Calculated properties

Formula, Symmetry, System, Functional, Result
monoclinic Ag3Bi2SnSe6, "C2/m, #12", -, DFT (r2SCAN), distance between the nearest silver and selenium atoms 2.84 Å; distance between the nearest tin and selenium atoms 2.91 Å; distance between the nearest bismuth and selenium atoms 2.94 Å
tetragonal ScMnCuSi2, "I-4m2, #119", -, DFT (r2SCAN), rigidity modulus 60.6 GPa; Young's modulus 154 GPa; lateral contraction ratio ν 0.27; calculated density 4.84 g/cm^3; bulk modulus (K) 113 GPa; universal elastic anisotropy (AU) 0.03
orthorhombic Cu2US4, "Imma, #74", -, DFT (r2SCAN), E_form -0.86 eV atom⁻¹
Y2ScRu2, Immm, -, DFT (r2SCAN), mean Y Bader volume 16.7 Å^3; mean Sc Bader volume 13.0 Å^3; mean Ru Bader volume 30.5 Å^3
orthorhombic Ti4NiRu3, "Pmmm, #47", recoil-free γ-ray resonance absorption by ruthenium-99, DFT (r2SCAN), mean IS (vs. metallic Ru) 0.08 mm/s
orthorhombic NiCu5Ga2, "Pbam, #55", -, DFT (r2SCAN), "abs. cross section per particle volume (small sphere in water, 400–700 nm) 21 μm²/μm³; abs. cross section per particle volume (small sphere in water, 700–1350 nm) 3.9 μm²/μm³"
tetragonal Ca2LaMgN, "P4/mmm, #123", -, r2SCAN+rVV10, elastic stiffness C11 72.0 GPa; elastic stiffness C12 25.6 GPa; elastic stiffness C13 33.8 GPa; elastic stiffness C33 122 GPa; elastic stiffness C44 40.8 GPa; elastic stiffness C66 28.7 GPa
tetragonal hafnium oxysulfide, "P4/nmm, #129", -, DFT (r2SCAN), atomisation energy per atom including spin-orbit effects 6.68 eV atom⁻¹
orthorhombic HfPd6Zn5, "Cmmm, #65", -, DFT (r2SCAN), imaginary dielectric function ε2 (interband only) at 0.5 eV 50; imaginary dielectric function ε2 (interband only) at 0.75 eV 33; imaginary dielectric function ε2 (interband only) at 1 eV 23; imaginary dielectric function ε2 (interband only) at 1.25 eV 24; imaginary dielectric function ε2 (interband only) at 1.5 eV 24; imaginary dielectric function ε2 (interband only) at 2 eV 19
orthorhombic PbCu3TeO7, "Pnma, #62", -, r2SCAN shifted to the HSE06 gap, optical absorption edge at 1 μm⁻¹ (direct transitions only) 3.02 eV; calculated offset of the absorption onset above the band gap 0.34 eV; optical absorption edge at 10 μm⁻¹ (direct transitions only) 3.40 eV; absorption coefficient at 589 nm from direct transitions 0.00 per μm; theoretical maximum power conversion efficiency of a 0.5 μm thick solar cell from direct absorption 4.3 %
La3TaO7, P-1, -, DFT (r2SCAN), elastic stiffness C11 234 GPa; elastic stiffness C12 104 GPa; elastic stiffness C13 111 GPa; elastic stiffness C22 209 GPa; elastic stiffness C23 97.5 GPa; elastic stiffness C33 277 GPa
tetragonal Li6Eu2P5, "I4/mmm, #139", -, DFT (r2SCAN), saturation magnetic polarisation Js 0.68 T; spin polarization at EF 57 %